DFT results

amorphous As5Te10Se45S40 (at.%) / r2SCAN with HSE06's shift (remark: a learned potential made the glass; this method failed a lab check: Tauc gap, between like materials) / calculated Tauc bandgap Eg 1.41 eV
amorphous Si0.7B0.21Al0.09O0.41N0.96 / r2SCAN with HSE06's shift (remark: a learned potential made the glass) / calculated Tauc bandgap Eg 4.62 eV / index of refraction at 633 nm 1.850
amorphous Ge11As6Se74S9 (at.%) / r2SCAN with HSE06's shift (remark: a learned potential made the glass; this method failed a lab check: Tauc gap, between like materials) / calculated Tauc bandgap Eg 1.69 eV
amorphous Hf60Y34Si6 oxide / r2SCAN with HSE06's shift (remark: a learned potential made the glass) / calculated Tauc bandgap Eg 5.55 eV / index of refraction at 633 nm 2.043
amorphous (Y2O3)0.269(SiO2)0.462(B2O3)0.154(Al2O3)0.115 / r2SCAN with HSE06's shift (remark: a learned potential made the glass) / calculated Tauc bandgap Eg 6.30 eV / index of refraction at 633 nm 1.718
amorphous Si50B45Zr5 oxide / r2SCAN with HSE06's shift (remark: a learned potential made the glass) / calculated Tauc bandgap Eg 6.52 eV / index of refraction at 633 nm 1.489
amorphous Sb35Se65 / r2SCAN with HSE06's shift (remark: a learned potential made the glass; this method failed a lab check: Tauc gap, between like materials) / calculated Tauc bandgap Eg 1.35 eV
amorphous (SnO2)0.5(SiO2)0.3(WO3)0.2 / r2SCAN with HSE06's shift (remark: a learned potential made the glass) / calculated Tauc bandgap Eg 3.89 eV / index of refraction at 633 nm 1.834
amorphous Si0.9Mg0.1O1.38N0.35 / r2SCAN with HSE06's shift (remark: a learned potential made the glass) / calculated Tauc bandgap Eg 5.88 eV / index of refraction at 633 nm 1.597
amorphous Si0.9Al0.1O0.21N1.16 / r2SCAN with HSE06's shift (remark: a learned potential made the glass) / calculated Tauc bandgap Eg 4.54 eV / index of refraction at 633 nm 1.953
amorphous Si50Na35K15 oxide / r2SCAN with HSE06's shift (remark: a learned potential made the glass) / calculated Tauc bandgap Eg 5.20 eV / index of refraction at 633 nm 1.496
amorphous HfO2–Al2O3 (97.4 mol% HfO2, 2.6 mol% Al2O3) / r2SCAN with HSE06's shift (remark: a learned potential made the glass) / calculated Tauc bandgap Eg 5.55 eV / index of refraction at 633 nm 2.076
amorphous Si0.69B0.31O0.63N0.81 / r2SCAN with HSE06's shift (remark: a learned potential made the glass) / calculated Tauc bandgap Eg 4.82 eV / index of refraction at 633 nm 1.762
amorphous Al37Zn25Si24B14 oxide / r2SCAN with HSE06's shift (remark: a learned potential made the glass) / calculated Tauc bandgap Eg 4.81 eV / index of refraction at 633 nm 1.655
amorphous (SiO2)0.667(B2O3)0.267(Al2O3)0.067 / r2SCAN with HSE06's shift (remark: a learned potential made the glass) / calculated Tauc bandgap Eg 7.72 eV / index of refraction at 633 nm 1.462
amorphous (La2O3)0.5(Ta2O5)0.5 / r2SCAN with HSE06's shift (remark: a learned potential made the glass) / calculated Tauc bandgap Eg 5.09 eV / index of refraction at 633 nm 2.068
amorphous Ge26Te22Se52 (at.%) / r2SCAN with HSE06's shift (remark: a learned potential made the glass; this method failed a lab check: Tauc gap, between like materials) / calculated Tauc bandgap Eg 1.40 eV
amorphous Si0.69Ca0.31O0.68N0.68 / r2SCAN with HSE06's shift (remark: a learned potential made the glass) / calculated Tauc bandgap Eg 4.97 eV / index of refraction at 633 nm 1.820
amorphous (ZnO)0.5(WO3)0.2(SiO2)0.19(GeO2)0.11 / r2SCAN with HSE06's shift (remark: a learned potential made the glass) / calculated Tauc bandgap Eg 4.44 eV / index of refraction at 633 nm 1.826
amorphous (ZnO)0.417(GeO2)0.299(WO3)0.214(Ga2O3)0.07 / r2SCAN with HSE06's shift (remark: a learned potential made the glass) / calculated Tauc bandgap Eg 4.18 eV / index of refraction at 633 nm 1.865
amorphous Si0.76B0.24O1.41N0.31 / r2SCAN with HSE06's shift (remark: a learned potential made the glass) / calculated Tauc bandgap Eg 5.77 eV / index of refraction at 633 nm 1.534
amorphous Si0.56Zr0.23B0.21O0.95N0.63 / r2SCAN with HSE06's shift (remark: a learned potential made the glass) / calculated Tauc bandgap Eg 4.05 eV / index of refraction at 633 nm 1.884
amorphous Ge20As5Te30Se45 (at.%) / r2SCAN with HSE06's shift (remark: a learned potential made the glass; this method failed a lab check: Tauc gap, between like materials) / calculated Tauc bandgap Eg 1.14 eV
amorphous (ZrO2)0.675(Bi2O3)0.192(Nb2O5)0.132 / r2SCAN with HSE06's shift (remark: a learned potential made the glass) / calculated Tauc bandgap Eg 3.93 eV / index of refraction at 633 nm 2.275
amorphous Si53Al47 oxynitride with 7% N / r2SCAN with HSE06's shift (remark: a learned potential made the glass) / calculated Tauc bandgap Eg 6.11 eV / index of refraction at 633 nm 1.588
amorphous Ge15P10Se40Te35 / r2SCAN with HSE06's shift (remark: a learned potential made the glass; this method failed a lab check: Tauc gap, between like materials) / calculated Tauc bandgap Eg 1.06 eV
amorphous Ga14Si19Sb31Te36 (at.%) / r2SCAN with HSE06's shift (remark: a learned potential made the glass; this method failed a lab check: Tauc gap, between like materials) / calculated Tauc bandgap Eg 0.629 eV
amorphous Al0.55Si0.45O1.05N0.45 / r2SCAN with HSE06's shift (remark: a learned potential made the glass) / calculated Tauc bandgap Eg 5.38 eV / index of refraction at 633 nm 1.746
amorphous Si0.87Zr0.13O0.67N0.89 / r2SCAN with HSE06's shift (remark: a learned potential made the glass) / calculated Tauc bandgap Eg 3.62 eV / index of refraction at 633 nm 1.949
amorphous (TiO2)0.571(HfO2)0.286(La2O3)0.143 / r2SCAN with HSE06's shift (remark: a learned potential made the glass) / calculated Tauc bandgap Eg 4.47 eV / index of refraction at 633 nm 2.166
amorphous (TiO2)0.708(HfO2)0.154(La2O3)0.026(TeO2)0.113 / r2SCAN with HSE06's shift (remark: a learned potential made the glass) / calculated Tauc bandgap Eg 3.88 eV / index of refraction at 633 nm 2.304
amorphous Ge30Sn25Zn25W20 oxide / r2SCAN with HSE06's shift (remark: a learned potential made the glass) / calculated Tauc bandgap Eg 3.68 eV / index of refraction at 633 nm 1.912